NH2 on fluorinated rutile SnO2(110) (4.7 terminal F and 4.7 bridging F per nm²), molecular adsorption, coverage 0.78 nm⁻² | r²SCAN+rVV10 | adsorbate net charge from Bader analysis 0.16 e | ΔE_vac on adsorption -0.81 eV | absolute net spin population of the adsorbate from Hirshfeld analysis 0.92 μB
clean TiN(100) surface, C atom (bonded to H, O and C, and to Ti of the surface) of intact adsorbed benzaldehyde, areal coverage of 0.86 per square nanometer | PBEsol ΔSCF on r²SCAN+rVV10 geometries (remark: not checked against measurements) | core-level C 1s binding-energy shift (relative to C bonded to H, O and C in gaseous benzaldehyde, after adding the adsorbate-free surface's work function) -4.77 eV
the second intermediate in the aqueous cleavage of the Si-N bond of SiF3-NHSiH3 (a cluster model of silicon nitride) by H2SO4, 3 further explicit waters, etchant at 1 mol/L, its parts already together, associative path; at this point: adduct | B3LYP-D4/C-PCM | r(Si–N_leaving) 1.942 angstrom | interatomic distance between Si and O in the new bond 1.675 angstrom | ∠(new ligand–central atom–leaving group) 84 degrees
Sb-doped Ge (Fd-3m, 2.0×10²⁰ cm⁻³, 0.463 at.% substitutional Sb), periodic charge-neutral doping, pristine r2SCAN lattice constants, SOC not included, using the L-valley conduction band edge | r²SCAN (remark: the same calculation in HSE06 missed its lab check) | rigid-band blue shift of the absorption edge of the undoped host at the same electron density 0.300 eV | optical effective mass of the undoped host in the rigid-band approximation at the same electron concentration 0.135 m_e | unscreened plasma frequency ħω_p (rigid-band model of the undoped host, same electron density) 1.44 eV
β-silicon nitride, antisite nitrogen on the silicon sublattice, total magnetization (μB): 1 for q = -2, 0 for q = -3 | r²SCAN (remark: the carrier changes its orbital on the way; from an extrapolated curve; such barriers missed their lab check, and real ones can be far lower) | classical barrier to hole trapping by the defect in charge state -3, from configuration-coordinate curves 0.62 eV
α-quartz SiO2 (space group P3221), interstitial H, charge -1, atom: O with 2 Si at 1.58 to 1.75 Å, 3.3 Å from the defect | r²SCAN ΔSCF (remark: such values missed their lab check) | O 1s core-level shift relative to the perfect crystal -2.47 eV | initial-state O 1s binding-energy shift with respect to the pristine crystal -2.27 eV | screening contribution to the O 1s binding-energy shift with respect to the pristine crystal -0.20 eV
adsorbed H atom on F-precovered Ir(111), F precoverage 3.9 × 10¹⁴ cm⁻², A = 1.03 nm² | rev-vdW-DF2 (remark: this method missed its lab check on clean surfaces) | formation energy w.r.t. H2 gas -0.49 eV | ΔE_ads relative to the clean surface (positive = weaker adsorption) 0.01 eV
2×1 reconstruction of the clean Si(001) surface, reaction SbH3(g) → SbH2* + H* (dissociative adsorption) at neighbouring atoms of two dimers in one row (bare Ge and bare Ge), surface supercell of 2.36 nm² | r²SCAN+rVV10 | ΔE_ZPE of the product state, referenced to the separated reactants 0.07 eV
In2O3 (amorphous), O atom (neighbours In at 2.04 Å (which has 5 O), In at 2.14 Å (5 O), In at 2.18 Å (5 O), In at 2.19 Å (6 O); 3.24 Å from the defect) at an O vacancy holding one H (charge +1; as H on metal; the missing O was bonded to 3 In; nearest metals In at 2.0 Å, In at 2.2 Å, In at 2.5 Å, In at 3.2 Å and In at 3.7 Å) | LAK ΔSCF on r²SCAN geometries (remark: not checked against measurements; a learned potential made the glass; without the cell's charged background, about 0.2 eV higher per unit of positive charge) | oxygen 1s core-level binding energy minus its mean value in the film without defects 0.40 eV
zincblende gallium antimonide, phosphorus replacing antimony, atoms exchanged with reservoirs of the pure elements | HSE06 (remark: an unsure finite-size correction; not checked against measurements) | formation energy for E_F in the middle of the band gap -0.22 eV | lowest-formation-energy charge state at midgap 0.00 e | formation energy at the VBM for charge state 0 -0.22 eV
rearranged configuration of clean monoclinic HfO2(001) after Cl-for-O substitution (2.8 O nm⁻², 2 Cl per O), reaction O(surface) + 2 HCl(g) → 2 Cl(surface) + H2O(g), cell area 1.05 nm² | HSE06//r²SCAN+rVV10 (remark: not checked against measurements; a rebuilt layer, which a real surface needn't reach) | ΔE_r averaged over coverage from 0 to this value -1.64 eV | coverage-averaged reaction energy, 0.9 nm⁻² → this coverage -1.17 eV
otherwise H-covered Ge(001)-2×1, with its top layer of Si, band of the twist of SiH2 bonded to two Ge (one mode per cell) at the reacting site before the step Cl* + H* → HCl(g) (with both atoms from the first of two neighbouring top atoms that aren't dimerised (SiH-Cl and SiH-H); each site atom also has an outer H), simulation cell of 2.6 nm² | r²SCAN+rVV10 (remark: not checked against measurements; this method's intensities are noisy on Si and Ge, and weak ones by twofold or more) | surface-normal component of the infrared intensity per cell 0.0 km/mol
cyclo[C(C(CH2)2)CH(O)CHC(C)CHCH]_ad → cyclo[C(C(CH)(CH2))CH(O)CHC(C)CHCH]_ad + H_ad on the (0001) surface of Ru | RPBE//rev-vdW-DF2 | activation energy (E_a) relative to the adsorbed reactant state 1.00 eV
3C-SiC (space group F-43m), Rh on Si's site, charge +1, no free-carrier scattering, 1e20 defects/cm³ | r²SCAN + T-matrix and Boltzmann transport (remark: this method missed its lab check on dopants that give free carriers; the defect's scattering is probably a little low; may not be converged in the phonon mesh) | lattice thermal conductivity at 300 K with a boundary scattering length of 20 nm 30.3 W m⁻¹ K⁻¹ | lattice thermal conductivity at 300 K with a boundary scattering length of 100 nm 66.5 W m⁻¹ K⁻¹ | lattice thermal conductivity at 300 K with a boundary scattering length of 1000 nm 107 W m⁻¹ K⁻¹
polar orthorhombic (Pca21) ZrO2 with Bi on 18.8% of the cation sites and compensating vacancies on 4.69% of the O sites, zero external stress, random alloy modelled by one Zr26Bi6O61 SQS | LDA (remark: not checked against measurements; a more distorted form of the stress-free polar phase is lower) | calculated E_gap (counting any defect levels) 2.41 eV
magnesium aluminum oxide spinel (space group Fd-3m, No. 227), chromium interstitial | HSE06 (remark: a lower state may be missing; less sure for a partly filled d or f shell; a charge may not be stable; the carriers may be the host's own; the host's gap may be too narrow; this method missed its lab check) | (+3/+4) defect level above the top of the valence band 0.07 eV | (+3/+4) defect level below the bottom of the conduction band 7.12 eV
gaseous GaCl3(AsH3)⁺, doublet, in loosely held pieces, cation of: (arsine)trichlorogallium | ωB97X-D3(BJ) (remark: DFT may falsely share the charge between the ion's pieces) | distance between the closest pair of gallium and chlorine atoms 2.066 angstrom | d(Ga–As) 3.715 angstrom
gaseous PtI⁺, triplet, cation of: platinum monoiodide | B2GP-PLYP-D3(BJ)//ωB97X-D3(BJ) (remark: the singlet is spin-contaminated, so the true gap is probably about twice this; the ion may have a lower form) | ΔE(triplet → singlet) excluding zero-point energy 0.10 eV
MoNiP (space group P-62m), r2SCAN structure | r²SCAN + spin-orbit coupling | average Fermi velocity 2.35 ×10⁵ m/s
freestanding anatase (I41/amd) TiO2 (001) slab with 10 cation layers, adsorbate-free | one-shot HSE06 on r²SCAN+rVV10 orbitals and geometries (remark: this method missed its lab check; the k-mesh can miss a band edge) | IP (bulk VBM, average of both sides) 7.92 eV
aqueous-phase water attack that breaks the Si-O bond of the Si oxynitride model cluster Si(NH2)2(OH)-OSiH3, extra explicit H2O: 3, medium: pure water, mechanism: associative | DLPNO-CCSD(T)/CBS//B3LYP-D4 plus ωB97M-V/SMD solvation (remark: this method missed its lab check) | free energy of the pre-reaction complex with respect to the isolated reactants at 25 °C 16.1 kJ mol⁻¹ | free energy of TS1 with respect to the isolated reactants at 25 °C (Si–O formation with 2 H transfers) 70.8 kJ mol⁻¹ | ΔG(INT1, adduct) at 25 °C relative to separated reactants -8.6 kJ mol⁻¹ | ΔG of TS2 vs. separated reactants (H transfer, 25 °C) 18.2 kJ mol⁻¹ | Gibbs free energy of the second intermediate (adduct) relative to the separated reactants at 25 °C 12.4 kJ mol⁻¹ | third transition-state free energy at 25 °C for silicon–oxygen bond formation with hydrogen transfer, referenced to infinitely separated reactants 60.3 kJ mol⁻¹
reaction ZrClBr3(g) + e⁻ → ZrClBr2(g) + Br⁻(g) | CCSD(T)//ωB97X-D3(BJ) (remark: not checked against measurements) | E_th (thermochemical, 0 K) 0.93 eV
ZrO2:Ti (Pca2₁, Ti on 6.25% of cation sites), (111) thin film under -1% epitaxial strain, equal biaxial, one Zr30Ti2O64 SQS supercell, single-domain, Cartesian 1 along the longest lattice vector of the polar cell, 3 along +P with fluorite as the zero of polarization | PBEsol (remark: not checked against measurements) | e33 -1.90 C m⁻² | e31 -1.81 C m⁻² | e32 -2.11 C m⁻² | e15 -0.34 C m⁻² | e24 0.82 C m⁻²
α-aluminum oxide (space group R-3c, No. 167), antimony replacing aluminum, most stable configuration of each charge state | DD-r²SCAN (remark: not checked against measurements) | relaxation volume in charge state +2 with the Fermi level at the valence band maximum 9.0 Å3 | relaxation volume (charge state +2, electron reservoir at the CBM) 25.1 Å3 | formation energy shift per percent of tensile biaxial (001) strain, q = +2, at E_F = E_V -76 meV/% | strain coefficient of the formation energy for uniaxial stress along [100], tension positive, charge state q = +2, E_F = VBM -27 meV/%